WMoGe4 in Cmmm, (010) surface, 16.4 Å film | r2SCAN meta-GGA | average nearest-neighbor distance: 2.656 Å | slab thickness between the outermost nuclei: 14.95 Å | shortest nearest-neighbor distance: 2.630 Å
CuGe in P63/mmc, neutral Ge vacancy, 32-atom cell | r2SCAN+SOC | mean density of states in a window of roughly ±0.4 eV centred on E<sub>F</sub>: 0.317 states/eV per atom
MgLa<sub>2</sub>CBi in P4/mmm, tetragonal, neutral V<sub>Mg</sub> defect, cell size N<sub>atoms</sub> = 40 | DFT (PBEsol) (remark: doubtful) | mean density of states in a window of roughly ±0.4 eV centred on E<sub>F</sub>: 0.410 states/eV per atom
KTaO<sub>3</sub> in C2/c, monoclinic, (110) surface plane, 7.8 Å thick layer | DFT (PBEsol) | surface formation energy: 0.46 J m⁻²
TaNb<sub>2</sub>Mo<sub>5</sub> in I4/mmm, tetragonal, neutral Mo<sub>Nb</sub> defect, 32-atom cell, μ<sub>i</sub> = μ<sub>i</sub>(pure element) | PET-MAD-S 1.6 (machine-learned potential) | E<sub>form</sub>: 0.17 eV
Al<sub>2</sub>PBi in I-42d, tetragonal | WC | hole effective mass (harmonic mean over directions): 0.195 m₀
YZrN<sub>2</sub> in P4/mmm, tetragonal | r2SCAN meta-GGA | formation energy per atom: -1.93 eV atom⁻¹
KBO2 in R-3c | HSE06 hybrid DFT | a-axis length: 12.79 Å | lattice constant c: 7.425 Å [expt.: a = 12.77, c = 7.35 Å]